compound & symmetry & system & theory & lowest optical phonon frequency at Γ (imaginary shown as negative) [cm-1] & average lattice thermal conductivity at room temperature [W/(m K)] & basal-plane (⊥ c) lattice thermal conductivity at room temperature [W/(m K)] & κph ∥ c at room temperature [W/(m K)] & average lattice thermal conductivity of the isotopically pure crystal at room temperature [W/(m K)] & experimental value \\
\hline
C & Fd-3m & -0.8% isotropic strain within the (001) plane & GGA-PBEsol & 1325 & 2545 & 2531 & 2572 & 3483 & unstrained C (diamond, Fd-3m): thermal conductivity 2000 W/(m K) (type I), thermal conductivity 19.5 W/(cm K) (300 K), thermal conductivity 2000 W/(m K) (293 K) \\